r2SCAN meta-GGA run on Tc3N [P63/mmc] finished: formation energy = -0.15 eV/atom
r2SCAN meta-GGA run on tetragonal LaPt₂B₂C [I4/mmm] finished: shear elastic modulus = 80 GPa, Young's modulus (Y) = 212 GPa
perturbation theory (r2SCAN) run on tetragonal CuAu₃Ga₂Al₂Te₈ [P4̄], temperature: 600, bands: hse06, carriers: holes, doping: 19 finished: ε_∞ (AMSET input) = 12.0
r2SCAN+rVV10 run on monoclinic Bi(IO₃)(SO₄) [P2₁/c] finished: shear elastic modulus = 35 GPa, Young's modulus (Y) = 88 GPa
r2SCAN meta-GGA run on orthorhombic intermetallic Ag₄CdSn [Amm2] finished: square root of the Fermi-surface average of v_F² = 11.38 10⁵ m/s, plasma energy along the a direction = 7.83 eV, plasma frequency along the b axis = 6.73 eV, plasma energy along the c direction = 6.84 eV
r2SCAN meta-GGA run on monoclinic Cu₃GeTaNb₂O₁₁ [C2/c] finished: shear elastic modulus = 65 GPa, Young's modulus (Y) = 176 GPa
DD-r2SCANH with spin-orbit coupling run on orthorhombic CuBS₂ [Pmc2₁] finished: bandgap difference (lowest direct − fundamental, DD-r2SCANH) = 0.17 eV
r2SCAN meta-GGA run on rhombohedral Na₆LaSb₃ (sodium lanthanum antimonide) [R3̄m], (011̄5) facet finished: specific surface energy = 0.42 J m⁻²
r2SCAN+D4 run on tolovkite (IrSbS) [P213] finished: volumetric mass density = 10.37 g cm⁻³, energy relative to competing phases = -119 meV per atom [observed: density 10.5 g/cm³ (tolovkite, calculated from X-ray cell)]
r2SCAN+rVV10 run on Nb3Ir4In2Sb3 [P-43m], (100) surface finished: specific surface energy = 2.14 J m⁻²
r2SCAN+rVV10 run on KNaZn2As2 [P-3m1] finished: formation energy = -0.56 eV/atom
r2SCAN+rVV10 run on tetragonal ZnIn₂SnN₄ (zinc indium tin nitride) [I4̄] finished: net magnetic moment μ = 0.00 Bohr magnetons per atom